Simulation summary

gaseous MoF5(SH)⁻, doublet, anion of: pentafluoro(sulfanyl)molybdenum; ωB97X-D3(BJ); shortest center-to-ligand Mo-F distance: 1.852 Å; maximum Mo–F distance (central atom to ligand): 1.922 Å; Mo–S distance: 2.373 Å; minimum F-Mo-F angle: 87 deg; widest angle at molybdenum between two Mo–F bonds: 178 deg; smallest angle subtended at molybdenum by its fluorine and sulfur neighbours: 88 deg
gaseous MoF5(NEt2); PBE0-D3(BJ); closest Mo-F separation between the central atom and its ligands: 1.845 Å; max. Mo-F bond length (central atom to ligand): 1.863 Å; Mo-N bond length (central atom to ligand): 1.906 Å; IAO net atomic charge on the central molybdenum atom: 2.17 e; atoms-in-molecules (AIM) charge of the central Mo atom: 3.10 e
gaseous MoF4Cl, name: chlorotetrafluoromolybdenum; ωB97X-D3(BJ); shortest center-to-ligand Mo-F distance: 1.798 Å; maximum Mo–F distance (central atom to ligand): 1.868 Å; Mo–Cl distance: 2.207 Å; smallest angle subtended at molybdenum by its chlorine and fluorine neighbours: 91 deg; widest angle at molybdenum between Mo–Cl and Mo–F bonds: 114 deg; minimum F-Mo-F angle: 89 deg
gaseous [MoF4]2; PBE0-D3(BJ) (remark: a ground state's spin is unsure); closest Mo-F separation between the central atom and its ligands: 1.832 Å; max. Mo-F bond length (central atom to ligand): 2.228 Å; IAO net atomic charge on the central molybdenum atom: 1.91 e; atoms-in-molecules (AIM) charge of the central Mo atom: 2.51 e; central atom–central atom distance: 3.351 Å